compound, space group, method, result
MgGeWN4, R3, DFT (r2SCAN), density 5.66 g/cm3; signed distance to the hull of all other phases (positive above) 109 meV per atom; energy of cohesion 5.23 eV atom⁻¹
Ti2SiN, P63/mmc, DFT (r2SCAN), ΔH_f -1.31 eV atom⁻¹
Cd2V4C3, P-3m1, DFT (r2SCAN), net spin moment 0.00 μB per atom
Zn2Mg4As3N9, Cmc21, hybrid DFT (HSE06), ΔH_f -0.37 eV atom⁻¹